clean C54-TiSi2(001), surface Ti atom (bonded to 6 Si, and to O, Cl and Mo of the adsorbate; 0.1 Å above the adsorbate-free surface's top heavy atom) beside reacted MoOCl4 (split into Cl2Mo (on Si and Ti), O (on Si and Ti) and 2 × Cl (on Ti)), surface coverage 0.64 nm⁻²
functional: PBEsol ΔSCF on r2SCAN+rVV10 geometries
remark: its lab check passed, but had no case like this; the thin slab distorts; the surface is metastable, as it has a lower form; its calibration, in a metal, may not carry over; other products may be lower
Ti 2p3/2 core-level binding energy (CLBE, Fermi-level reference, aligned to one measured peak): 454.08 eV

bare, unpassivated (100) TiN, surface Ti atom (bonded to 5 N, and to Si of the adsorbate; 0.1 Å below the adsorbate-free surface's top heavy atom) beside intact adsorbed SiI4, surface coverage 0.86 nm⁻²
functional: PBEsol ΔSCF on r2SCAN+rVV10 geometries
remark: its lab check passed, but had no case like this; partly dissociated, with a bond stretched by over 18%; its calibration, in a metal, may not carry over; at best metastable, as a reacted form is lower
Ti 2p3/2 core-level binding energy (CLBE, Fermi-level reference, aligned to one measured peak): 454.61 eV

chlorinated rutile TiO2(110), with 2.6 terminal Cl and 2.6 bridging Cl per nm², surface Ti atom (bonded to 4 O and Cl, and to F of the adsorbate; 2.6 Å below the adsorbate-free surface's top heavy atom) beside reacted F2 (split into 2 × F (on Ti)), surface coverage 0.87 nm⁻²
functional: r2SCAN ΔSCF on r2SCAN+rVV10 geometries
remark: its lab check passed, but had no case like this; its calibration, in a metal, may not carry over; other products may be lower; less sure, as electrons probably drifted into a level that the hole pulls down; less sure for a transition metal in a compound
Ti 2p3/2 binding energy (referenced to the vacuum level of the adsorbate-free surface, calibrated to one measured line): 464.35 eV

pristine Ti(0001), surface Ti atom (bonded to 9 Ti, and to Cl of the adsorbate; 0.1 Å below the adsorbate-free surface's top heavy atom; one of 4 alike) beside reacted HfCl4 (split into Cl2Hf (on Ti) and 2 × Cl (on Ti)), surface coverage 0.84 nm⁻²
functional: RPBE ΔSCF on r2SCAN+rVV10 geometries
remark: its lab check passed, but had no case like this; other products may be lower
Ti 2p3/2 core-level binding energy (CLBE, Fermi-level reference, aligned to one measured peak): 453.73 eV
titanium 2p3/2 core-electron binding energy shift (ΔCEBE) from the same level in the substrate: -0.01 eV